Relaxed structures from a DFT study of O3 adsorbed on Ru(0001) precovered with 2.9 CH2CHCH2 per nm²

They can include metastable forms and reference structures, such as a clean host or a free molecule. Learned potentials proposed many of the starting structures, and made any amorphous part.

A slab (C9H15O3Ru64), relaxed in rev-vdW-DF2 with the first 32 atoms held:
91
Lattice="10.8425 0 0 -5.4212 9.3898 0 0 0 22.5" pbc="T T F"
Ru 0 1.565 6
Ru 2.711 1.565 6
Ru 5.421 1.565 6
Ru 8.132 1.565 6
Ru -1.355 3.912 6
Ru 1.355 3.912 6
Ru 4.066 3.912 6
Ru 6.777 3.912 6
Ru -2.711 6.26 6
Ru 0 6.26 6
Ru 2.711 6.26 6
Ru 5.421 6.26 6
Ru -4.066 8.607 6
Ru -1.355 8.607 6
Ru 1.355 8.607 6
Ru 4.066 8.607 6
Ru 1.355 0.783 8.138
Ru 4.066 0.783 8.138
Ru 6.777 0.783 8.138
Ru 9.487 0.783 8.138
Ru 0 3.13 8.138
Ru 2.711 3.13 8.138
Ru 5.421 3.13 8.138
Ru 8.132 3.13 8.138
Ru -1.355 5.477 8.138
Ru 1.355 5.477 8.138
Ru 4.066 5.477 8.138
Ru 6.777 5.477 8.138
Ru -2.711 7.825 8.138
Ru 0 7.825 8.138
Ru 2.711 7.825 8.138
Ru 5.421 7.825 8.138
Ru 2.725 1.558 10.241
Ru 1.362 3.926 10.249
Ru -0.002 1.573 10.277
Ru 5.419 1.551 10.262
Ru 8.143 1.563 10.255
Ru -1.35 3.917 10.281
Ru 4.054 3.917 10.272
Ru 6.794 3.925 10.265
Ru -2.697 6.252 10.273
Ru 0.006 6.269 10.269
Ru 2.708 6.26 10.278
Ru 5.425 6.252 10.263
Ru -4.048 8.601 10.275
Ru -1.334 8.6 10.275
Ru 1.369 8.604 10.268
Ru 4.069 8.602 10.256
Ru 1.381 0.78 12.316
Ru 4.057 0.759 12.33
Ru 6.757 0.839 12.344
Ru 0.004 3.146 12.328
Ru 5.488 3.065 12.317
Ru 1.356 5.477 12.334
Ru 0.02 7.851 12.319
Ru 5.431 7.853 12.295
Ru 9.522 0.779 12.37
Ru 2.704 3.12 12.399
Ru 8.082 3.084 12.359
Ru -1.367 5.449 12.379
Ru 4.11 5.474 12.366
Ru 6.718 5.494 12.375
Ru -2.719 7.827 12.377
Ru 2.697 7.823 12.37
O 6.772 2.338 13.758
C 2.747 1.706 14.192
C 1.488 3.847 14.188
O 4.687 5.483 14.265
O 6.119 5.519 14.263
H 1.813 1.125 14.414
H 0.525 3.304 14.403
C -1.509 6.921 14.432
C 3.917 8.643 14.398
C 9.464 0.682 14.53
C 2.703 3.121 14.5
C -1.505 5.49 14.544
H -0.529 7.433 14.54
C -2.679 7.745 14.542
C 2.697 7.899 14.544
H 4.854 8.047 14.487
H 3.644 1.172 14.568
H 1.442 4.885 14.578
H -0.428 1.034 14.943
H 8.588 1.219 14.911
H -2.433 5.033 14.903
H 2.813 6.881 14.925
H -3.575 7.241 14.92
H 3.542 3.622 14.99
H -0.607 5.05 14.979
H 1.846 8.455 14.953
H -2.51 8.732 14.972

A slab (C9H15O3Ru64), relaxed in rev-vdW-DF2 with the first 32 atoms held:
91
Lattice="10.8425 0 0 -5.4212 9.3898 0 0 0 22.5" pbc="T T F"
Ru 0 1.565 6
Ru 2.711 1.565 6
Ru 5.421 1.565 6
Ru 8.132 1.565 6
Ru -1.355 3.912 6
Ru 1.355 3.912 6
Ru 4.066 3.912 6
Ru 6.777 3.912 6
Ru -2.711 6.26 6
Ru 0 6.26 6
Ru 2.711 6.26 6
Ru 5.421 6.26 6
Ru -4.066 8.607 6
Ru -1.355 8.607 6
Ru 1.355 8.607 6
Ru 4.066 8.607 6
Ru 1.355 0.783 8.138
Ru 4.066 0.783 8.138
Ru 6.777 0.783 8.138
Ru 9.487 0.783 8.138
Ru 0 3.13 8.138
Ru 2.711 3.13 8.138
Ru 5.421 3.13 8.138
Ru 8.132 3.13 8.138
Ru -1.355 5.477 8.138
Ru 1.355 5.477 8.138
Ru 4.066 5.477 8.138
Ru 6.777 5.477 8.138
Ru -2.711 7.825 8.138
Ru 0 7.825 8.138
Ru 2.711 7.825 8.138
Ru 5.421 7.825 8.138
Ru 2.693 6.261 10.246
Ru 0.011 1.56 10.269
Ru 2.726 1.567 10.282
Ru 5.422 1.563 10.27
Ru 8.136 1.569 10.259
Ru -1.351 3.922 10.251
Ru 1.374 3.916 10.281
Ru 4.071 3.896 10.263
Ru 6.783 3.909 10.268
Ru -2.707 6.261 10.265
Ru 0.009 6.26 10.264
Ru 5.449 6.26 10.264
Ru -4.062 8.606 10.263
Ru -1.343 8.598 10.266
Ru 1.358 8.608 10.274
Ru 4.071 8.613 10.26
Ru 1.373 0.774 12.301
Ru 4.068 0.792 12.314
Ru 6.81 0.81 12.349
Ru -0.016 3.142 12.291
Ru 8.118 3.078 12.34
Ru -1.37 5.452 12.312
Ru 4.037 5.563 12.303
Ru 2.75 7.792 12.342
Ru 5.358 7.785 12.345
Ru 9.567 0.809 12.417
Ru 2.684 3.112 12.395
Ru 5.407 3.176 12.389
Ru 1.307 5.448 12.378
Ru 6.77 5.421 12.378
Ru -2.74 7.835 12.378
Ru 0 7.87 12.37
O 4.054 7.019 13.743
C 7.813 2.022 14.264
O 5.575 3.82 14.274
O 6.438 4.967 14.266
H 7.17 1.105 14.421
C -1.534 7.324 14.437
C 9.23 1.759 14.471
C 2.549 4.234 14.525
C 1.415 5.135 14.523
C -0.34 8.139 14.488
C 9.818 0.474 14.577
C 2.484 2.816 14.576
H -1.41 6.23 14.571
C -2.862 7.838 14.555
H -0.997 2.633 14.733
H 3.534 4.675 14.703
H 7.35 2.854 14.808
H 3.779 8.998 14.83
H -0.523 9.18 14.8
H 0.003 0.412 14.948
H 1.53 2.348 14.853
H 0.477 4.715 14.915
H 1.648 6.119 14.944
H -3.644 7.153 14.894
H -2.954 8.863 14.937
H 3.369 2.294 14.95
H 0.535 7.714 14.988

A slab (C9H15O3Ru64), relaxed in rev-vdW-DF2 with the first 32 atoms held:
91
Lattice="10.8425 0 0 -5.4212 9.3898 0 0 0 22.5" pbc="T T F"
Ru 0 1.565 6
Ru 2.711 1.565 6
Ru 5.421 1.565 6
Ru 8.132 1.565 6
Ru -1.355 3.912 6
Ru 1.355 3.912 6
Ru 4.066 3.912 6
Ru 6.777 3.912 6
Ru -2.711 6.26 6
Ru 0 6.26 6
Ru 2.711 6.26 6
Ru 5.421 6.26 6
Ru -4.066 8.607 6
Ru -1.355 8.607 6
Ru 1.355 8.607 6
Ru 4.066 8.607 6
Ru 1.355 0.783 8.138
Ru 4.066 0.783 8.138
Ru 6.777 0.783 8.138
Ru 9.487 0.783 8.138
Ru 0 3.13 8.138
Ru 2.711 3.13 8.138
Ru 5.421 3.13 8.138
Ru 8.132 3.13 8.138
Ru -1.355 5.477 8.138
Ru 1.355 5.477 8.138
Ru 4.066 5.477 8.138
Ru 6.777 5.477 8.138
Ru -2.711 7.825 8.138
Ru 0 7.825 8.138
Ru 2.711 7.825 8.138
Ru 5.421 7.825 8.138
Ru 8.129 1.565 10.227
Ru -0.003 1.569 10.276
Ru 2.729 1.552 10.268
Ru 5.409 1.557 10.274
Ru -1.346 3.912 10.262
Ru 1.365 3.909 10.259
Ru 4.08 3.909 10.272
Ru 6.781 3.903 10.267
Ru -2.711 6.264 10.293
Ru 0.011 6.252 10.264
Ru 2.7 6.258 10.269
Ru 5.425 6.262 10.251
Ru -4.05 8.604 10.272
Ru -1.343 8.599 10.254
Ru 1.368 8.602 10.264
Ru 4.068 8.607 10.279
Ru 1.35 0.77 12.296
Ru 6.782 0.783 12.313
Ru 2.724 3.118 12.319
Ru 5.452 3.143 12.347
Ru 8.172 3.151 12.303
Ru 6.776 5.443 12.34
Ru -1.346 5.453 12.301
Ru 4.127 5.506 12.336
Ru 0.013 7.808 12.317
Ru 5.449 7.851 12.301
Ru 4.051 0.775 12.375
Ru 9.474 0.78 12.401
Ru 0.027 3.115 12.372
Ru 1.348 5.487 12.39
Ru -2.693 7.806 12.387
Ru 2.738 7.834 12.364
C 8.162 1.295 14.138
H 7.053 1.005 14.235
O 5.715 3.472 14.305
C 1.447 3.938 14.325
O 4.58 5.55 14.29
H 2.487 3.498 14.363
O 5.92 4.928 14.432
C -1.51 8.62 14.419
C 9.04 0.207 14.492
C 3.891 0.666 14.535
C 0.346 3.024 14.508
H -0.512 8.129 14.495
C 3.091 8.226 14.47
H 8.294 2.283 14.611
C 1.385 5.351 14.559
C -2.654 7.765 14.562
H 0.626 2.009 14.818
H 2.962 1.084 14.942
H 4.784 1.157 14.935
H 2.305 5.819 14.91
H -2.471 6.738 14.894
H 3.772 7.481 14.902
H 2.079 8.134 14.9
H 0.47 5.715 15.041
H -3.553 8.213 15
H 9.944 0.425 15.074
H -0.52 3.418 15.053

A slab (C9H15O3Ru64), relaxed in rev-vdW-DF2 with the first 32 atoms held:
91
Lattice="10.8425 0 0 -5.4212 9.3898 0 0 0 22.5" pbc="T T F"
Ru 0 1.565 6
Ru 2.711 1.565 6
Ru 5.421 1.565 6
Ru 8.132 1.565 6
Ru -1.355 3.912 6
Ru 1.355 3.912 6
Ru 4.066 3.912 6
Ru 6.777 3.912 6
Ru -2.711 6.26 6
Ru 0 6.26 6
Ru 2.711 6.26 6
Ru 5.421 6.26 6
Ru -4.066 8.607 6
Ru -1.355 8.607 6
Ru 1.355 8.607 6
Ru 4.066 8.607 6
Ru 1.355 0.783 8.138
Ru 4.066 0.783 8.138
Ru 6.777 0.783 8.138
Ru 9.487 0.783 8.138
Ru 0 3.13 8.138
Ru 2.711 3.13 8.138
Ru 5.421 3.13 8.138
Ru 8.132 3.13 8.138
Ru -1.355 5.477 8.138
Ru 1.355 5.477 8.138
Ru 4.066 5.477 8.138
Ru 6.777 5.477 8.138
Ru -2.711 7.825 8.138
Ru 0 7.825 8.138
Ru 2.711 7.825 8.138
Ru 5.421 7.825 8.138
Ru -0.004 1.555 10.264
Ru 2.708 1.565 10.253
Ru 5.423 1.577 10.269
Ru 8.128 1.573 10.256
Ru -1.372 3.921 10.264
Ru 1.358 3.907 10.264
Ru 4.079 3.896 10.263
Ru 6.784 3.907 10.266
Ru -2.684 6.24 10.278
Ru -0.022 6.252 10.289
Ru 2.702 6.269 10.256
Ru 5.434 6.256 10.261
Ru -4.059 8.618 10.252
Ru -1.34 8.61 10.266
Ru 1.361 8.607 10.269
Ru 4.056 8.611 10.253
Ru 1.368 0.824 12.299
Ru -0.028 3.091 12.347
Ru 1.352 5.423 12.315
Ru -2.77 7.803 12.327
Ru 0.035 7.847 12.326
Ru 2.73 7.807 12.306
Ru 5.503 7.816 12.311
Ru 6.731 0.69 12.352
Ru 4.004 0.819 12.402
Ru 9.465 0.773 12.386
Ru 5.361 3.11 12.363
Ru 8.138 3.095 12.367
Ru 2.724 3.197 12.36
Ru 4.047 5.533 12.36
Ru 6.773 5.58 12.41
Ru -1.29 5.489 12.562
O 6.741 3.88 13.549
O -4.059 7.143 13.77
C 2.447 4.377 14.239
O -1.333 5.66 14.29
C 0.536 9.331 14.276
H 1.538 5.042 14.373
C 3.767 6.521 14.367
H 0.222 8.254 14.422
C 3.483 0.434 14.548
C 4.837 0.862 14.499
C 9.519 1.89 14.505
C -0.172 2.765 14.487
C 3.69 5.104 14.482
H 2.812 7.08 14.486
C 9.634 0.476 14.563
H 8.538 2.341 14.712
H -2.151 8.769 14.748
H 10.614 0.063 14.83
H 5.087 1.871 14.844
H 0.738 2.266 14.848
H 4.641 7.019 14.788
H 6.844 0.1 14.907
H 2.267 3.498 14.874
H -0.332 3.756 14.928
H 4.534 4.575 14.937
H 3.373 9.287 14.95
H 2.747 1.13 14.96

A slab (C9H15O3Ru64), relaxed in rev-vdW-DF2 with the first 32 atoms held:
91
Lattice="10.8425 0 0 -5.4212 9.3898 0 0 0 22.5" pbc="T T F"
Ru 0 1.565 6
Ru 2.711 1.565 6
Ru 5.421 1.565 6
Ru 8.132 1.565 6
Ru -1.355 3.912 6
Ru 1.355 3.912 6
Ru 4.066 3.912 6
Ru 6.777 3.912 6
Ru -2.711 6.26 6
Ru 0 6.26 6
Ru 2.711 6.26 6
Ru 5.421 6.26 6
Ru -4.066 8.607 6
Ru -1.355 8.607 6
Ru 1.355 8.607 6
Ru 4.066 8.607 6
Ru 1.355 0.783 8.138
Ru 4.066 0.783 8.138
Ru 6.777 0.783 8.138
Ru 9.487 0.783 8.138
Ru 0 3.13 8.138
Ru 2.711 3.13 8.138
Ru 5.421 3.13 8.138
Ru 8.132 3.13 8.138
Ru -1.355 5.477 8.138
Ru 1.355 5.477 8.138
Ru 4.066 5.477 8.138
Ru 6.777 5.477 8.138
Ru -2.711 7.825 8.138
Ru 0 7.825 8.138
Ru 2.711 7.825 8.138
Ru 5.421 7.825 8.138
Ru 8.127 1.552 10.246
Ru -1.336 3.899 10.24
Ru 5.417 6.251 10.242
Ru -0.012 1.567 10.275
Ru 2.722 1.556 10.262
Ru 5.412 1.573 10.269
Ru 1.361 3.916 10.257
Ru 4.104 3.905 10.283
Ru 6.754 3.909 10.279
Ru -2.723 6.275 10.271
Ru 0.023 6.258 10.262
Ru 2.711 6.258 10.274
Ru -4.061 8.601 10.271
Ru -1.336 8.604 10.251
Ru 1.35 8.605 10.257
Ru 4.078 8.615 10.286
Ru 1.326 0.74 12.293
Ru 6.782 0.79 12.313
Ru 2.723 3.143 12.316
Ru 8.158 3.216 12.327
Ru -1.405 5.439 12.3
Ru 0.003 7.803 12.313
Ru 2.695 7.831 12.346
Ru 4.042 0.781 12.376
Ru 9.469 0.767 12.418
Ru 0.028 3.09 12.366
Ru 6.883 5.444 12.414
Ru 1.376 5.478 12.376
Ru 4.023 5.464 12.36
Ru -2.679 7.845 12.377
Ru 5.443 7.893 12.355
Ru 5.382 3.077 12.559
O 5.402 6.295 13.522
O -2.611 4.669 13.774
C 8.19 1.159 14.227
H 7.07 0.94 14.276
O 5.468 3.258 14.28
H 2.294 3.318 14.412
C 1.301 3.841 14.365
C -1.52 8.573 14.428
C 8.993 0.007 14.506
C 3.927 0.618 14.538
C 0.14 3.023 14.528
C 1.347 5.266 14.538
H -0.54 8.044 14.492
C 2.973 8.062 14.475
C -2.694 7.773 14.555
H 8.385 2.11 14.729
H -2.581 6.724 14.842
H 4.833 1.085 14.933
H 0.317 1.997 14.867
H 2.292 5.66 14.916
H 3.626 7.279 14.878
H 1.966 8.016 14.916
H 9.946 0.144 15.031
H 3.012 1.062 14.95
H -0.743 3.507 14.963
H 0.459 5.716 14.998
H -3.581 8.266 14.968

A slab (C9H15O3Ru64), relaxed in rev-vdW-DF2 with the first 32 atoms held:
91
Lattice="10.8425 0 0 -5.4212 9.3898 0 0 0 25" pbc="T T F"
Ru 0 1.565 6
Ru 2.711 1.565 6
Ru 5.421 1.565 6
Ru 8.132 1.565 6
Ru -1.355 3.912 6
Ru 1.355 3.912 6
Ru 4.066 3.912 6
Ru 6.777 3.912 6
Ru -2.711 6.26 6
Ru 0 6.26 6
Ru 2.711 6.26 6
Ru 5.421 6.26 6
Ru -4.066 8.607 6
Ru -1.355 8.607 6
Ru 1.355 8.607 6
Ru 4.066 8.607 6
Ru 1.355 0.783 8.138
Ru 4.066 0.783 8.138
Ru 6.777 0.783 8.138
Ru 9.487 0.783 8.138
Ru 0 3.13 8.138
Ru 2.711 3.13 8.138
Ru 5.421 3.13 8.138
Ru 8.132 3.13 8.138
Ru -1.355 5.477 8.138
Ru 1.355 5.477 8.138
Ru 4.066 5.477 8.138
Ru 6.777 5.477 8.138
Ru -2.711 7.825 8.138
Ru 0 7.825 8.138
Ru 2.711 7.825 8.138
Ru 5.421 7.825 8.138
Ru -1.331 3.912 10.246
Ru 0 1.568 10.293
Ru 2.718 1.561 10.26
Ru 5.432 1.567 10.27
Ru 8.142 1.551 10.263
Ru 1.367 3.915 10.287
Ru 4.072 3.898 10.266
Ru 6.78 3.913 10.28
Ru -2.707 6.259 10.275
Ru 0.009 6.26 10.265
Ru 2.714 6.259 10.262
Ru 5.435 6.26 10.273
Ru -4.056 8.6 10.266
Ru -1.356 8.608 10.271
Ru 1.359 8.6 10.267
Ru 4.074 8.601 10.292
Ru 1.358 0.781 12.332
Ru 6.76 0.787 12.304
Ru 9.519 0.781 12.349
Ru 2.722 3.147 12.317
Ru 5.397 3.137 12.321
Ru -1.371 5.485 12.329
Ru 4.094 5.453 12.311
Ru 0.004 7.821 12.323
Ru 5.415 7.807 12.319
Ru 4.093 0.799 12.386
Ru 0.028 3.093 12.353
Ru 8.12 3.114 12.379
Ru 1.38 5.464 12.39
Ru 6.767 5.475 12.357
Ru -2.714 7.817 12.38
Ru 2.725 7.841 12.388
C -1.322 2.461 14.209
C -2.609 4.608 14.155
C 2.713 0.049 14.343
H -1.65 5.185 14.345
H 1.747 0.632 14.379
H -0.362 3.03 14.402
C 1.43 7.073 14.379
H 0.422 7.561 14.439
C 3.909 0.821 14.549
C 8.311 3.203 14.502
C 2.557 7.947 14.549
C -2.83 8.016 14.532
H 7.385 5.158 14.609
C 1.438 5.644 14.552
H 9.595 1.467 14.685
H 3.77 1.855 14.883
H -3.816 7.669 14.865
H 2.327 8.969 14.87
H 0.538 5.217 15.006
H 2.363 5.226 14.969
H 3.441 7.52 15.036
H 4.735 0.308 15.056
H 7.518 2.746 15.098
H -2.004 7.523 15.059
O -1.134 5.648 17.006
O -0.922 5.353 18.272
O -0.4 4.197 18.52
